Simulation summary

- O interstitial in amorphous In-Ga-O (In:Ga = 3:1), at the position where it settles into a peroxide moiety at charge 0, one O bridging In atoms at 2.09 and 2.23 Å, the other bridging In atoms at 2.20 and 2.22 Å: HSE (remark: a learned potential made the glass; not checked against measurements, and a related check on crystals missed; a single hole may be bound too weakly; one site in one model) effective correlation energy U_eff -0.96 eV
- a rearranged form of α-cristobalite SiO2(101) with NH2, after adsorbing 1.2 HCl per nm², 1.63 nm² cell: RPBE//r2SCAN+rVV10 (remark: the surface is metastable, as it has a lower form) vacuum potential energy step change from the unmodified surface, relative to the deep-slab potential 1.08 eV
- wurtzite gallium mononitride (P6₃mc, #186), Pb dopant on a Ga site, charge 0, spin 1/2, about C3v symmetry, nucleus: N with 3 Ga at 1.92 to 1.93 Å and 1 Pb at 2.23 Å, 3.66 Å from the atom with the most spin, mean of 3 alike: HSE ¹⁴N isotropic hyperfine coupling constant 52.7 MHz, ¹⁴N anisotropic hyperfine constant b (A∥ = a + 2b) 8.82 MHz, ¹⁴N nuclear quadrupole coupling constant 0.07 MHz, atomic spin population (Voronoi partitioning) 0.170 electrons, s-orbital spin population in the atom's PAW sphere 0.019 electrons, site-projected net spin of p character (PAW sphere) 0.118 electrons
- divanadium nitride (P3̄1m, #162), Sb diffusion by exchange with a vacancy, V-site substitutional–vacancy pair, vacancy also on the V site: PBEsol on r2SCAN geometries (remark: the same calculation in r2SCAN missed its lab check) activation energy for diffusion with a frozen-in vacancy concentration 2.14 eV
- polar orthorhombic (Pca21) ZrO2 with La on 6.25% of the cation sites and compensating vacancies on 1.56% of the O sites, (111) film at +2% biaxial strain, one quasi-random Zr30La2O63 cell: r2SCAN+rVV10 mean bond length of zirconium atoms 2.150 Å
- CuAu-I ordered InGaAs₂ (P4̄m2, #115), Sn dopant on an In site adjacent to a H interstitial defect, In and Ga in alternate (001) planes (the real alloy is mostly random), charge 0, Cs symmetry, local vibrational mode: the 3rd highest of 3, a bend or wag of H across its bond to Sn: r²SCAN harmonic wavenumber 657 cm-1, harmonic frequency calculated in the 64-atom host supercell with one k-point 674 cm-1, harmonic vibrational frequency of the deuterated defect (H → D) 469 cm-1
- magnesium aluminium oxide spinel (Fd3̄m, #227), Pb dopant on an Al site: r2SCAN with HSE06 band edges (remark: spin-orbit coupling matters here, and is left out; a charge may not be stable; the host's gap may be too narrow; this method missed its lab check) ε(0/+1) − Ev 3.97 eV, Ec − ε(0/+1) 3.21 eV, ε(-1/0) − Ev 4.05 eV, Ec − ε(-1/0) 3.13 eV
- parallel bilayer WSi₂N₄, AbBcBbA BcCaCcB → AbBcBbA CaAbAaC sliding, -4% in-plane biaxial strain, sites labeled bottom to top, uppercase for anions and lowercase for cations: r2SCAN+rVV10 (remark: not checked against measurements) peak shear stress between the layers 440 MPa, monolayer 2D elastic constant C11 757.1 N/m, monolayer 2D elastic constant C12 254.4 N/m
- gaseous GeMeCl, name: chloro(methyl)germanium: binary-encounter-Bethe (BEB) theory on G0W0 levels//ωB97X-D3(BJ) (remark: not checked against measurements) electron-impact total ionization cross section (TICS) at 70 eV 10.7 Å², electron-impact total ionization cross section (TICS) at 100 eV 9.99 Å², electron-impact total ionization cross section (TICS) at 200 eV 7.50 Å², electron-impact total ionization cross section (TICS) at 500 eV 4.21 Å², electron-impact total ionization cross section (TICS) at 1000 eV 2.50 Å²
- Ge(100)-(2×1), with one OH and one H on each dimer, and every OH on the same side of the row, O atom (bonded to Mo; accepting an H bond from O; one of 2 alike) of intact adsorbed MoO2Cl2, coverage 0.78 per nm²: HSE06 ΔSCF on r2SCAN+rVV10 geometries (remark: not checked against measurements; less sure, as electrons probably drifted into a level that the hole pulls down) chemical shift ΔEb of the oxygen 1s binding energy relative to oxygen bonded to molybdenum in MoO₂Cl₂ vapour -2.56 eV
- unpassivated (110) face of rutile-structured GeO₂, ordered monolayer of the phosphonic acid C18H39O3P (R-PO(OH)2 → RPO3H* + H*, R = octadecyl, H* on a surface anion), areal density 2.8 nm⁻², 1-molecule supercell: rev-vdW-DF2 (remark: sensitive to the slab's thickness) number of tail bonds in the gauche conformation 0 per cell, mean number of surface anchoring bonds 2 per molecule, mean d(O_mol–Ge_surf) 1.97 Å
- SiH₂Br₂_ads → SiHBr₂_ads + H_ads on silicon-terminated Mo₅Si₃(110): rev-vdW-DF2 (remark: not checked against measurements) reaction energy relative to isolated adsorbed species, without coadsorbate interactions -0.80 eV
- SiN:H (Si-rich, amorphous, H content 13 at.%, model Si₅₂N₅₆H₁₆), reaction Si-Si + HCl → Si-Cl + H-Si of one molecule with one Si-Si bond, at one 2.41 Å bond picked as typical, with the attacked Si bonded to 1 H, 2 N and 1 Si, and the leaving Si to 3 N and 1 Si at angles of 107°, 110° and 111° to the bond, at the transition state: r2SCAN+rVV10 (remark: the glass is a bond-switching model; other bonds change too) imaginary-mode wavenumber with the rest of the host held rigid 560 cm-1, internuclear distance r(Si–Si), attacked atom to leaving atom 2.77 Å, Si(attacked)–Cl(molecule) distance 2.80 Å, distance between the Cl of the molecule and the transferred H 1.56 Å, distance between the leaving Si and the transferred H 1.86 Å
- gaseous BiOF, name: fluorooxobismuth: G0W0@ωB97X-D3(BJ)//ωB97X-D3(BJ) (remark: not checked against measurements) binding energy of occupied level 2, counted from the highest, with levels of like energy grouped 10.9 eV, binding energy of occupied level 3, counted from the highest, with levels of like energy grouped 11.3 eV, binding energy of occupied level 4, counted from the highest, with levels of like energy grouped 14.0 eV, binding energy of occupied level 5, counted from the highest, with levels of like energy grouped 14.2 eV, binding energy of occupied level 6, counted from the highest, with levels of like energy grouped 19.0 eV, binding energy of occupied level 7, counted from the highest, with levels of like energy grouped 27.6 eV
- clean (101̄0) surface of wurtzite ZnO, surface Zn atom (bonded to 3 O, and to F of the adsorbate; 1.0 Å below the adsorbate-free surface's top heavy atom; one of 3 alike) beside reacted MoF6 (split into F5MoO (with O from the slab, on Zn) and F (on Zn)), 0.75 nm⁻² coverage: PBEsol ΔSCF on r2SCAN+rVV10 geometries (remark: its lab check passed, but had no case like this; its calibration, in a metal, may not carry over; other products may be lower) BE(Zn 2p3/2) relative to E_vac of the surface prior to adsorption (single-line experimental calibration) 1026.23 eV
- hafnium zirconate (Pc, #7), N interstitial defect, spin-polarized, total moment 0 μB at charge state +5 and 1 μB at charge state +4, not the lowest-energy structure but a metastable one at charge state +4: HISS (remark: one charge is never the lowest (negative U); an unsure charge correction; a lower structure may be missing; such values missed their lab check) vertical luminescence energy for conduction-band electron capture, initial defect charge +5 0.62 eV